Simulation summary

Formula, Space group, Case, Theory, Remark, Surface energy σ [J m⁻²]
(11-20)-oriented GaInO3 surface, R3c, 5.3 Å thick, PBEsol, -, 1.2
(11-20)-oriented NbP surface, P-6m2, 8.2 Å thick, PBEsol, -, 2.6
CrFeTe2, Imm2, "(010) surface, 11.4 Å film", AM05, doubtful: it includes the strain energy of another functional's geometry, 0.8
(001)-oriented NaCl-type YSb surface, -, 9.2 Å thick, SevenNet-0 (machine-learned potential), -, 0.5
(100)-oriented MoWN2 surface, Imm2, 5.7 Å thick, rev-vdW-DF2, doubtful: it includes the strain energy of another functional's geometry, 2.2
(11-20)-oriented AlB2-type LuB2 surface, -, 8.0 Å thick, r2SCAN, -, 2.6
(010)-oriented W4Ti surface, Fmmm, 6.7 Å thick, PBE, doubtful: it includes the strain energy of another functional's geometry, 3.1
(010)-oriented SnGeN2 surface, Ima2, 7.7 Å thick, MACE-MPA-0 (machine-learned potential), -, 0.7
(010)-oriented Zn3MgO4 surface, Cm, 6.5 Å thick, r2SCAN, doubtful: it includes the strain energy of another functional's geometry, 1.3
LaYS3, P3m1, "(11-20) surface, 9.0 Å film", SCAN, doubtful: it includes the strain energy of another functional's geometry, 0.7
(010)-oriented monoclinic NaOH surface, -, 10.1 Å thick, r2SCAN, -, 0.5
(110)-oriented TaTiC2 surface, P4/mmm, 4.4 Å thick, PBEsol, -, 2.1
(110)-oriented ZrHfO4 surface, I41/a, 5.4 Å thick, PBEsol, -, 1.8
(110)-oriented NbCrO4 surface, I41md, 9.4 Å thick, MACE-MPA-0 (machine-learned potential), -, 1.1
Cd2NF, R-3m, "(11-20) surface, 6.9 Å film", PET-OMat-S (machine-learned potential), -, 0.8
D03 Fe3Ga, Fm-3m, "(110) surface, 8.0 Å film", MACE-MPA-0 (machine-learned potential), -, 1.9
(010)-oriented SnAg2BaSe4 surface, I222, 7.4 Å thick, PBEsol, -, 0.2
In2GaPAs2, P3m1, "(11-20) surface, 8.3 Å film", PBEsol, -, 0.6
(110)-oriented cubic AlN surface, F-43m, 6.2 Å thick, PBE, -, 2.2
PtNiGe2, Pmc21, "(010) surface, 11.9 Å film", PBE, doubtful: it includes the strain energy of another functional's geometry, 1.6
MgCd4STe4, Cm, "(010) surface, 4.6 Å film", r2SCAN, -, 0.3
(110)-oriented In2TeS surface, Pmn21, 7.8 Å thick, PBEsol, -, 0.2
(001)-oriented NiPdSi2 surface, P21/m, 11.8 Å thick, r2SCAN, -, 1.8
(11-20)-oriented AlGaN2 surface, P3m1, 4.8 Å thick, SevenNet-0 (machine-learned potential), -, 1.9